{"compound": "gas-phase dissociative ionization e⁻ + Ru(CO)(PMe3) → Ru(CO) + PMe3⁺ + 2 e⁻", "method": "B2GP-PLYP-D3(BJ)//ωB97X-D3(BJ)", "remark": "not checked against measurements; a ground state's spin is unsure", "thermochemical reaction threshold ΔE(0 K) [eV]": 9.94}
{"compound": "the gas-phase dissociative ionization e⁻ + i-C4H10 → iBu⁺ (rearranged) + H + 2 e⁻", "system": "parent molecule: isobutane", "method": "ωB97M-V//ωB97X-D3(BJ)", "thermochemical reaction threshold ΔE(0 K) [eV]": 10.66}
{"compound": "the gas-phase ion-pair formation e⁻ + Nb(NH2)5 → Nb(NH2)4⁺ + NH2⁻ + e⁻", "method": "B2GP-PLYP-D3(BJ)//ωB97X-D3(BJ)", "remark": "not checked against measurements", "thermochemical reaction threshold ΔE(0 K) [eV]": 7.75}
{"compound": "gas-phase dissociative ionization e⁻ + MeOCH2CH2OMe → CH3OCH2CH2O + CH3⁺ + 2 e⁻", "system": "parent molecule: 1,2-dimethoxyethane", "method": "CCSD(T)//ωB97X-D3(BJ)", "thermochemical reaction threshold ΔE(0 K) [eV]": 13.32}
{"compound": "gas-phase ion-pair formation e⁻ + nHexNH2 → CH3CH2CH2CH2CH2⁻ + CH2NH2⁺ + e⁻", "system": "parent molecule: hexylamine", "method": "r2SCAN-D4//ωB97X-D3(BJ)", "remark": "not checked against measurements", "thermochemical reaction threshold ΔE(0 K) [eV]": 9.72}
{"compound": "gas-phase ion-pair formation e⁻ + BMe2(NMe2) → BMe2⁺ + NMe2⁻ + e⁻", "method": "CCSD(T)//ωB97X-D3(BJ)", "remark": "not checked against measurements", "thermochemical reaction threshold ΔE(0 K) [eV]": 10.89}
{"compound": "the gas-phase ion-pair formation e⁻ + EtCpH → EtCp⁺ + H⁻ + e⁻", "system": "parent molecule: 1-ethylcyclopentadiene", "method": "ωB97M-V//ωB97X-D3(BJ)", "remark": "not checked against measurements; a ground state's spin is unsure", "thermochemical reaction threshold ΔE(0 K) [eV]": 10.55}
{"compound": "gas-phase DEA reaction AsCl₂(SH) + e⁻ → AsCl(SH)⁻ + Cl", "method": "CCSD(T)//ωB97X-D3(BJ)", "remark": "not checked against measurements", "thermochemical reaction threshold ΔE(0 K) [eV]": 1.24}
{"compound": "the gas-phase dissociative ionization e⁻ + ReO(OMe) → ReO + OCH3⁺ (rearranged) + 2 e⁻", "method": "B2GP-PLYP-D3(BJ)//ωB97X-D3(BJ)", "remark": "not checked against measurements; a ground state's spin is unsure; lacks the spin-orbit correction", "thermochemical reaction threshold ΔE(0 K) [eV]": 11.97}
{"compound": "gas-phase ion-pair formation e⁻ + SnH2Me2 → SnH2Me⁺ + CH3⁻ + e⁻", "method": "PBE0-D3(BJ)//ωB97X-D3(BJ)", "remark": "not checked against measurements", "thermochemical reaction threshold ΔE(0 K) [eV]": 10.05}
{"compound": "the gas-phase dissociative ionization e⁻ + SnHBr → SnBr + H⁺ + 2 e⁻", "method": "ωB97M-V//ωB97X-D3(BJ)", "remark": "not checked against measurements", "thermochemical reaction threshold ΔE(0 K) [eV]": 15.94}
{"compound": "dissociative electron capture by Ga(SiH₃)₂ in the gas phase giving Ga(SiH₃) + SiH₃⁻", "method": "ωB97M-V//ωB97X-D3(BJ)", "remark": "not checked against measurements", "thermochemical reaction threshold ΔE(0 K) [eV]": -0.02}
{"compound": "the gas-phase dissociative ionization e⁻ + SnMeI2 → SnMeI⁺ + I + 2 e⁻", "method": "B2GP-PLYP-D3(BJ)//ωB97X-D3(BJ)", "remark": "not checked against measurements", "thermochemical reaction threshold ΔE(0 K) [eV]": 9.66}
{"compound": "gas-phase electron-impact dissociative ionization Se(NH₂) + e⁻ → Se⁺ + NH₂ + 2e⁻", "method": "ωB97M-V//ωB97X-D3(BJ)", "remark": "not checked against measurements", "thermochemical reaction threshold ΔE(0 K) [eV]": 12.46}
{"compound": "the gas-phase dissociative ionization e⁻ + Zr(NH2)(NMe2) → Zr(NMe2)⁺ (rearranged) + NH2 + 2 e⁻", "method": "ωB97M-V//ωB97X-D3(BJ)", "remark": "not checked against measurements; a ground state's spin is unsure; spin-contaminated", "thermochemical reaction threshold ΔE(0 K) [eV]": 9.99}
{"compound": "gas-phase dissociative ionization e⁻ + AlMe(NMe2) → AlMe⁺ + NMe2 + 2 e⁻", "method": "B2GP-PLYP-D3(BJ)//ωB97X-D3(BJ)", "remark": "not checked against measurements", "thermochemical reaction threshold ΔE(0 K) [eV]": 10.11}